{"compound": "PdPt2S3", "space_group": "Pmmm", "system": "temperature: 300", "method": "r2SCAN", "lattice thermal conductivity κL in the c direction at 300 K from the phonon BTE with the r2SCAN functional [W/(m·K)]": 29.48}
{"compound": "ZnGa₂GeN₄", "space_group": "#82", "system": "temperature: 300, grain: 20", "method": "r2SCAN", "lattice thermal conductivity κL in the c direction at 300 K from the phonon BTE with the r2SCAN functional [W/(m·K)]": 85.87}
{"compound": "Sn2GeO6", "space_group": "P42/mnm", "system": "temperature: 300", "method": "r2SCAN", "lattice thermal conductivity κL in the c direction at 300 K from the phonon BTE with the r2SCAN functional [W/(m·K)]": 32.08}
{"compound": "ThPdSn", "space_group": "F-43m", "system": "temperature: 300", "method": "r2SCAN", "lattice thermal conductivity κL in the c direction at 300 K from the phonon BTE with the r2SCAN functional [W/(m·K)]": 4.82}
{"compound": "Mg₂CdV₂O₈", "space_group": "#14", "system": "temperature: 300", "method": "r2SCAN", "lattice thermal conductivity κL in the c direction at 300 K from the phonon BTE with the r2SCAN functional [W/(m·K)]": 1.52}
{"compound": "Y₂TeS₂", "space_group": "#71", "system": "temperature: 300", "method": "r²SCAN+rVV10", "lattice thermal conductivity κL in the c direction at 300 K from the phonon BTE with the r2SCAN functional [W/(m·K)]": 3.45}
{"compound": "Be₄GeTe₅", "space_group": "#156", "system": "temperature: 300", "method": "r²SCAN+rVV10", "lattice thermal conductivity κL in the c direction at 300 K from the phonon BTE with the r2SCAN functional [W/(m·K)]": 3.27}
{"compound": "K2NiP2", "space_group": "Cmcm", "system": "temperature: 300", "method": "r2SCAN", "lattice thermal conductivity κL in the c direction at 300 K from the phonon BTE with the r2SCAN functional [W/(m·K)]": 2.26}
{"compound": "Li2WSiN4", "space_group": "I-4", "system": "temperature: 300", "method": "r2SCAN", "lattice thermal conductivity κL in the c direction at 300 K from the phonon BTE with the r2SCAN functional [W/(m·K)]": 19.73}
{"compound": "Al₂Si₂O₇", "space_group": "#2", "system": "temperature: 300", "method": "r2SCAN", "lattice thermal conductivity κL in the c direction at 300 K from the phonon BTE with the r2SCAN functional [W/(m·K)]": 25.65}
{"compound": "calcite-type AlBO₃", "system": "temperature: 300", "method": "r2SCAN", "lattice thermal conductivity κL in the c direction at 300 K from the phonon BTE with the r2SCAN functional [W/(m·K)]": 42.56}
{"compound": "ordered PtSe₀.₅S₀.₅", "space_group": "#115", "system": "temperature: 300", "method": "r2SCAN", "lattice thermal conductivity κL in the c direction at 300 K from the phonon BTE with the r2SCAN functional [W/(m·K)]": 43.71}